DFT results

When interstitial H adjacent to an O-on-P substitution in GaP (charge +1, spin 1/2, about Cs symmetry, nucleus: Ga with 4 P at 2.36 Å, 3.74 Å from the atom with the most spin) is calculated with DD-PBE0 on HSE06 geometries (remark: this charge is never the stable one), the local spin population from Voronoi analysis is 0.019 electrons. We ran r²SCAN on HSE06 geometries on a P-on-C substitution adjacent to a Be-on-Si substitution in 4H-SiC [P6$_{3}$mc, hexagonal] (4H polytype, charge 0, spin 1/2, on the hexagonal site of Si and the quasi-cubic site of C, about C1 symmetry, nucleus: Si with 4 C at 1.86 to 1.90 Å, 4.56 Å from the atom with the most spin) and found that its local spin population from Voronoi analysis is 0.013 electrons.